{"formula": "the reaction Ta(CH3)3* → Ta(CH3)2* + CH3* on Si-terminated TaSi2(10-12)", "xc": "harmonic transition-state theory on rev-vdW-DF2", "remark": "this method missed its lab check on barriers", "log10 of the reverse rate constant in s⁻¹ at 300 °C, per site at unit coverages": 4.8}
{"formula": "perovskite compound CaHfO3", "case": "coherently strained (001) film, biaxial ε∥ = +3%, P21/m symmetry", "xc": "DD-PBE0 on r2SCAN+rVV10 geometries", "remark": "not checked against measurements", "theoretical band gap Eg [eV]": 6.51}
{"formula": "an S vacancy near the interface of amorphous HfO2 on monolayer MoS2", "case": "1.5 Å into the monolayer MoS2 from interface 1, total charge 0, reaction: the S vacancy + H2 → 2 H on its cations", "xc": "r2SCAN+rVV10", "remark": "one path at one site in one model; a lower spin state wasn't relaxed; not checked against measurements", "Ea (forward) [eV]": 0.44, "reverse activation energy [eV]": 0.87}
{"formula": "amorphous In-Ga-Zn-O (In:Ga:Zn = 1:3:2)", "case": "H atom (of a hydroxyl; nearest O at 0.984 and 1.89 Å; its O has Zn at 2.01 Å (which has 4 O), Ga at 2.03 Å (4 O)) at interstitial H (charge -1; as a hydroxyl; nearest metals Zn at 2.6 Å, Ga at 2.6 Å, Ga at 2.7 Å, In at 3.3 Å and In at 3.3 Å)", "xc": "r2SCAN meta-GGA", "remark": "such values missed their lab check, which had only other elements; a learned potential made the glass; metals trap two of the electrons, and in HSE06 such forms are almost never as stable as charge +1", "²H C_Q [MHz]": 0.239, "quadrupolar asymmetry": 0.04}
{"formula": "gaseous SnH2(OiPr)", "case": "name: dihydrido(isopropoxo)tin", "xc": "ωB97M-V//ωB97X-D3(BJ)", "remark": "not checked against measurements", "adiabatic electron affinity [eV]": 2.21}
{"formula": "α-cristobalite SiO2 cut along the (101) plane and hydroxylated to 4.9 Q³ Si–OH groups per nm²", "case": "etch step (*O)3Si(CF3) + HF(g) → (*O)2SiF(CF3) + *OH (HF breaking the Si-O back bond), A_cell = 1.63 nm²", "xc": "HSE06-D3(BJ)//r2SCAN+rVV10 with a ωB97M-V cluster correction", "remark": "r2SCAN+rVV10 missed its lab check on barriers", "Ea (from the adsorbed state) [eV]": 1.53, "ETS (relative to separated reactants) [eV]": 1.04, "reverse activation energy [eV]": 1.36}
{"formula": "W-terminated WC-type WC(0001) / hcp Ru(0001) junction", "case": "from bottom to top, interface supercell of 13:16 surface cells, strain no more than 1.5%, close-packed rows 14° off those of the crystal before", "xc": "RPBE", "remark": "the same calculation in r2SCAN missed its lab check; an idealized interface", "work of adhesion between WC (bottom) and Ru (top) [J/m^2]": 4.37}
{"formula": "pristine (-111) facet of m-ZrO2", "case": "N atom (bonded to 2 C and Hf; one of 2 alike) of intact adsorbed Hf(NMe2)4, θ = 0.75 nm⁻²", "xc": "r2SCAN on r2SCAN+rVV10 geometries", "ground-state Bader charge of N [e]": -1.29, "Q_Bader of N (final state, incl. core-hole charge) [e]": -1.20, "change in adsorbate Bader electron population from the ground state to the core-hole state (overestimates electron transfer)": 0.18, "CLS_max − CLS_min for N 1s over like atoms (initial state) [eV]": 0.23}
{"formula": "polar orthorhombic (Pca21) Hf0.5Zr0.5O2 with Zn on 3.12% of the cation sites and compensating vacancies on 1.56% of the O sites", "case": "(001) film at 0% biaxial strain, one quasi-random Zr16Hf15ZnO63 cell, single domain, axis 1 the long one and 3 along the polarization as counted from fluorite", "xc": "DFT-LDA", "remark": "not checked against measurements", "clamped-film piezoelectric coefficient d33,f along the film normal [pm/V]": -3.96}
{"formula": "m-phase ZrO2 (P21/c) with a cerium content of 6.25% of all cations", "case": "epitaxial constraint: polar phase (001), biaxial strain -2%, orientation of lowest energy for this phase, 1 SQS, Zr30Ce2O64", "xc": "HSE06 on r2SCAN+rVV10 geometries", "remark": "not checked against measurements", "theoretical band gap Eg (counting any defect levels) [eV]": 4.33}
{"formula": "a-InZnO (In:Zn = 5:1)", "case": "O atom (bonded to 3 In at 2.08 to 2.11 Å), pristine, quenched model 2", "xc": "r2SCAN meta-GGA", "remark": "such values missed their lab check; a learned potential made the glass", "nuclear quadrupole coupling constant C_Q of ¹⁷O [MHz]": 4.61, "quadrupolar asymmetry": 0.62}
{"formula": "peroxide state of self-trapped holes (charge +2) in amorphous In-Ga oxide with cation ratio In:Ga = 1:2", "case": "charge +2, as a peroxide ion, with O bonded to Ga at 1.90 Å, In at 2.63 Å, and O bonded to In at 2.16 Å, In at 2.34 Å, In at 2.34 Å", "xc": "r2SCAN meta-GGA", "remark": "a learned potential made the glass", "distance between the two bonded oxygen atoms [Å]": 1.501, "highest local vibrational mode frequency of the defect (harmonic, frozen host) [cm^-1]": 860, "average Bader effective charge of the O in question [e]": -0.71}
{"formula": "the aqueous cleavage of the Si-O bond of Si(OSiH3)(OH)2-OSiH3 (a cluster model of SiO2) by HF", "case": "4 further explicit waters, etchant at 1 mol/L, associative path", "xc": "r2SCAN-D4/SMD//B3LYP-D4", "remark": "this method missed its lab check", "Gibbs free energy of the reactant complex relative to the separated reactants at 25 °C [kJ mol⁻¹]": 11.2, "Gibbs free energy of the first transition state (Si-F bond formation) relative to the separated reactants at 25 °C [kJ mol⁻¹]": 50.0, "Gibbs free energy of the first intermediate (adduct) relative to the separated reactants at 25 °C [kJ mol⁻¹]": 33.3, "ΔG of the second intermediate vs. separated reactants (adduct, 25 °C) [kJ mol⁻¹]": 40.7, "Gibbs free energy of the third intermediate (adduct) relative to the separated reactants at 25 °C [kJ mol⁻¹]": 40.0, "G(product complex) − G(separated reactants) at 25 °C [kJ mol⁻¹]": 11.6}
{"formula": "N_2O≡Si dangling bond near the Si(001)/Si2N2O interface", "case": "3.5 Å into the amorphous Si2N2O from interface 1, total charge 0, reaction: Si• + HF → Si-F + H", "xc": "r2SCAN meta-GGA", "remark": "one path at one site in one model; the released atom ends up bonded, not free; an end point may not be fully relaxed; not checked against measurements", "energy of the initial state with respect to the neutral dangling bond plus free HF [eV]": -0.10, "TS energy referenced to the separated reactants, neutral dangling bond and gas-phase HF [eV]": 0.79, "ΔEFS vs. DB⁰ + HF(g) [eV]": -0.75, "reaction energy at infinite separation of reactants and products [eV]": -0.74}
{"formula": "HCl on a (2×2)-O overlayer at fcc hollows on Ir(111), θ_O = 1/4 ML", "case": "coverage 0.98 per nm², reacted: split into Cl (on Ir) and H (on Ir), 1 Cl-H bond opened", "xc": "r2SCAN+rVV10", "remark": "not checked against measurements; other products may be lower", "energy change on reactive adsorption of the gas-phase molecule (negative if exothermic) [eV]": -1.39}
{"formula": "amorphous Si3N4 with 4.3 NH2 and 4.3 NH per nm²", "case": "reaction N-H* + Ru(tmm)(CO)3 → N-Ru(CO)3(tmm·H)* (Ru(tmm)(CO)3 = tricarbonyl(trimethylenemethane)ruthenium) at a full inhibitor layer of benzotriazole (bound by benzotriazole + NH2* → C6H4N3* + NH3; 3.4 per nm²), less one molecule per cell,, 1.16 nm² cell", "xc": "rev-vdW-DF2//r2SCAN+rVV10", "remark": "not checked against measurements; its edge-sharing tetrahedra may be unusually reactive; one patch of a glass that a learned potential made; the slab has a lower form", "reaction energy to the adsorbed products, relative to the separated reactants [eV]": 0.67}